Calculated properties

interstitial C near the interface of SiO2 on 4H-SiC(1-100), 1.2 Å into the amorphous SiO2 from interface 2, bonded to 1 C + 3 Si at charge +2, bonded to 4 Si at charge -2 | hybrid DFT (HSE06) (remark: one site in one model; includes a wider rearrangement of the stack; the defect moves or rebonds away from this site; not converged with the cell's size; this method missed its lab check) | Franck–Condon level for 0 → -1 above the valence band top of 4H-SiC: 2.83 eV | E_relax after vertical transition (0 → -1): 1.06 eV | Franck–Condon level for -1 → 0 above the valence band top of 4H-SiC: 1.24 eV | E_relax after vertical transition (-1 → 0): 0.52 eV | ΔQ between the relaxed geometries of charge states 0 and -1: 2.2 amu^½ Å